Computed values

Crystal  System  Method  Remark  Result
the reaction Ni(Me-amd)2* → Ni(Me-amd)* + Me-amd* on Al/Ni-terminated NiAl(110) precovered with 5.5 C2H5 per nm²  1.64 nm² cell, Me-amd: N,N'-dimethylacetamidinate  r²SCAN+rVV10//rev-vdW-DF2  the same calculation in rev-vdW-DF2 missed its lab check on clean surfaces' barriers; the layer rearranges into a lower form than its reference; the barrier may be far too high, as the path may not begin at the reactant's lowest pose; counts from the reactant's rearranged layer; the top may be too high, as its layer is in a higher form than the reactant's; the search may have missed a lower arrangement of the layer; the barrier may be far too high, as the top wasn't joined to the reactant; getting through the layer probably has a higher barrier; no saddle, as the path falls straight to the products  maximum energy along the proposed reaction path, relative to the adsorbed reactant 0.48 eV
CO* dissociation to C* and O* on Mo(321) at a precoverage of 9.0 CO nm⁻²  surface cell area 1.11 nm²  r²SCAN+rVV10//rev-vdW-DF2  the same calculation in rev-vdW-DF2 missed its lab check on clean surfaces' barriers; the surface itself rearranges; the layer rearranges into a lower form than its reference; the layer has a lower arrangement that the search missed; counts from the reactant's rearranged layer; the search may have missed a lower arrangement of the layer; no saddle was found on the path  maximum energy along the proposed reaction path, relative to the adsorbed reactant 0.01 eV
CH3CHCH* → CH3CCH* + H* on Si/Ti-terminated Ti5Si3(0001)  -  r²SCAN+rVV10//rev-vdW-DF2  the same calculation in rev-vdW-DF2 missed its lab check; run without spin, with rev-vdW-DF2's change with spin added; the program warned about an electronic state; no saddle, as the path falls straight to the products; the top lies below the separated reactants or products  maximum energy along the proposed reaction path, relative to the adsorbed reactant -0.03 eV
the reaction Al(N(CH3)2)2(Me-amd)* → Al(N(CH3)2)2* + Me-amd* on Al-terminated Ni2Al3(10-11)  Me-amd: N,N'-dimethylacetamidinate  rev-vdW-DF2  this method missed its lab check; the barrier may be far too high, as the path may not begin at the reactant's lowest pose; no saddle, as the path falls straight to the products  maximum energy along the proposed reaction path, relative to the adsorbed reactant 0.46 eV; peak energy of the proposed reaction pathway with respect to the gaseous reactant -2.74 eV